DFT results

[r²SCAN+rVV10 with HSE06 band edges] tetragonal PbO, lithium in an interstitial position (Li_i): donor level (+/0) above E_v = 1.87 eV, donor level (+/0) below E_c = 0.02 eV
[DD-RSH-CAM] orthorhombic Ca2SnO4 [Pbam], interstitial tin (Sn_i) (remark: further charges may be stable): transition level (4+/3+) above E_v = 3.63 eV, transition level (4+/3+) below E_c = 2.33 eV, triple donor level (3+/2+) above E_v = 3.63 eV, triple donor level (3+/2+) below E_c = 2.32 eV, double donor level (2+/+) above E_v = 4.31 eV, double donor level (2+/+) below E_c = 1.64 eV
[r²SCAN+rVV10 with HSE06 band edges] CsSbPo2 [P21/c], Al on Sb's site: transition level (2+/0) above E_v = 0.21 eV, transition level (2+/0) below E_c = 0.54 eV
[HSE06] monoclinic ZnSnSbAs [Cc], praseodymium incorporated on the zinc sublattice (Pr_Zn) (remark: 4f levels left out): donor level (+/0) above E_v = 0.51 eV, donor level (+/0) below E_c = 0.00 eV
[r²SCAN with HSE06 band edges] alpha-quartz SiO2, gold in an interstitial position (Au_i) (remark: further charges may be stable): double donor level (2+/+) above E_v = 0.79 eV, double donor level (2+/+) below E_c = 6.98 eV, transition level (+/-) above E_v = 4.93 eV, transition level (+/-) below E_c = 2.85 eV
[PBE0] theta-Al2O3, magnesium incorporated on the aluminum sublattice complexed with an aluminum vacancy (Mg_Al–V_Al) (remark: the host may rearrange around Mg_Al–v_Al(+1); Mg_Al–v_Al can rearrange into a lower defect): transition level (+/-) above E_v = 1.43 eV
[HSE06] hexagonal La3AgSiSe7 [P63], silicon vacancy (V_Si): transition level (2+/0) above E_v = 0.86 eV, transition level (2+/0) below E_c = 1.50 eV, transition level (0/2-) above E_v = 1.24 eV, transition level (0/2-) below E_c = 1.12 eV, transition level (2-/4-) above E_v = 1.80 eV, transition level (2-/4-) below E_c = 0.56 eV
[r²SCAN] β-Ga2O3 [C2/m], Ga vacancy (remark: v_Ga(+1) can rearrange into a lower defect; the host may rearrange around v_Ga(+1); v_Ga can rearrange into a lower defect): transition level (+/-) above E_v = 0.55 eV
[HSE06] tetragonal AgBiCr2O8 [I-4], tin incorporated on the bismuth sublattice (Sn_Bi) (remark: By its imaginary polar vibration the perfect crystal would distort at 0 K, and these numbers are for the undistorted form): donor level (+/0) above E_v = 1.74 eV, donor level (+/0) below E_c = 0.80 eV
[r²SCAN with HSE06 band edges] monoclinic K4B10O15(OH)4 [C2/c], germanium incorporated on the boron sublattice (Ge_B), Wyckoff position 8f (0.04, 0.34, 0.83): transition level (+/-) above E_v = 4.28 eV, transition level (+/-) below E_c = 2.73 eV
[r²SCAN+rVV10 with HSE06 band edges] tetragonal MgCd3Te4 [I-42m], tellurium-on-cadmium antisite defect (Te_Cd), crystallographic site 4d, (x, y, z) = (0, 0.5, 0.25): double acceptor level (-/2-) above E_v = 1.54 eV, double acceptor level (-/2-) below E_c = 0.47 eV
[r²SCAN with HSE06 band edges] Sr2TiO(PO4)2 [Cc], interstitial Ti (remark: further charges may be stable): transition level (4+/3+) above E_v = 2.51 eV, transition level (4+/3+) below E_c = 2.02 eV, triple donor level (3+/2+) above E_v = 3.09 eV, triple donor level (3+/2+) below E_c = 1.44 eV, double donor level (2+/+) above E_v = 3.79 eV, double donor level (2+/+) below E_c = 0.75 eV